## Ti3CrAl2C2 [P3m1]
SevenNet-0 (machine-learned potential) results
ΔE_f: -0.6 eV atom⁻¹

## V4CrNi3 [P4/mmm]
PBEsol results
ΔE_f: 0.0 eV atom⁻¹

## Mg2SnS4 [Cmc2_1]
LDA results
remark: doubtful: it includes the strain energy of another functional's geometry
ΔE_f: -1.1 eV atom⁻¹

## Sc4Ni [I4/m]
PBEsol results
ΔE_f: -0.2 eV atom⁻¹

## WPd2Se6 [C2/m]
rVV10 results
ΔE_f: -0.2 eV atom⁻¹

## RbLiCrO4 [P6_3]
HSE06 results
ΔE_f: -1.9 eV atom⁻¹

## Pb4Ge3Sn [Cmm2]
PBEsol results
ΔE_f: 0.3 eV atom⁻¹

## Ba6SSe3Te2 [C2/m]
r2SCAN results
ΔE_f: -2.3 eV atom⁻¹

## KNiRhCl6 [P-31m]
PET-OMat-S (machine-learned potential) results
ΔE_f: -1.1 eV atom⁻¹

## Sc2BiS [R-3m]
r2SCAN results
ΔE_f: -1.4 eV atom⁻¹

## Y6ScGaN8 [P2/m]
MACE-MPA-0 (machine-learned potential) results
ΔE_f: -1.5 eV atom⁻¹

## Cu2LaYS4 [I-4m2]
PBEsol results
ΔE_f: -1.2 eV atom⁻¹

## InGaS2Se [Cmc2_1]
r2SCAN results
remark: doubtful: it includes the strain energy of another functional's geometry
ΔE_f: -0.8 eV atom⁻¹

## InAl2Ga2N3As2 [Cm]
SevenNet-l3i5 (machine-learned potential) results
ΔE_f: -0.3 eV atom⁻¹

## In7NSb6 [R3m]
r2SCAN results
ΔE_f: 0.0 eV atom⁻¹

## Sc3C2 [R-3m]
r2SCAN results
ΔE_f: -0.6 eV atom⁻¹

## In3Ga4NAs6 [R3m]
PET-OMat-S (machine-learned potential) results
ΔE_f: -0.1 eV atom⁻¹

## Cs2InCl5 [P4/mmm]
AM05 results
remark: doubtful: it includes the strain energy of another functional's geometry
ΔE_f: -1.6 eV atom⁻¹

## TaTiNbW4Cr [R-3m], R-3m site ordering, fraction of unlike pairs = 0%
HSE06 results
remark: doubtful: it includes the strain energy of another functional's geometry
ΔE_f: 0.2 eV atom⁻¹

## MgZn7Te8 [I-42m]
PET-OMat-S+D3(BJ) (machine-learned potential) results
ΔE_f: -0.4 eV atom⁻¹

## HfZr2Se3Te3 [P3m1]
r2SCAN+rVV10 results
ΔE_f: -1.3 eV atom⁻¹

## CsKI2O6 [Pm]
HSE06 results
ΔE_f: -0.9 eV atom⁻¹

## Zr3Sn [Cmcm]
PBEsol results
ΔE_f: -0.4 eV atom⁻¹

## AmCl3 [P63/m]
PBEsol results
ΔE_f: -2.1 eV atom⁻¹
expt.: formation enthalpy -251 kcal/mol (298 K)

## WAg7 [I4/mmm]
PBEsol results
ΔE_f: 0.4 eV atom⁻¹

## TiFeN [P4/nmm]
AM05 results
remark: doubtful: it includes the strain energy of another functional's geometry
ΔE_f: -1.3 eV atom⁻¹

## Y2TiLi6 [P6/mmm]
HSE06 results
remark: doubtful: it includes the strain energy of another functional's geometry
ΔE_f: 0.3 eV atom⁻¹

## Y6O3N2 [C2/m]
r2SCAN results
ΔE_f: -2.4 eV atom⁻¹

## La4AsTe3 [R-3m]
PBEsol results
ΔE_f: -1.6 eV atom⁻¹

## Y2IrCo3 [R-3m]
PET-OMat-S (machine-learned potential) results
ΔE_f: -0.4 eV atom⁻¹

## GeBi2Te4 [I-4m2]
SevenNet-l3i5 (machine-learned potential) results
ΔE_f: -0.1 eV atom⁻¹
expt.: GeBi2Te4 (R-3m): formation enthalpy -114 kJ/mol

## Pt3Si4 [C2/m]
OFR2 results
remark: doubtful: it includes the strain energy of another functional's geometry
ΔE_f: -0.5 eV atom⁻¹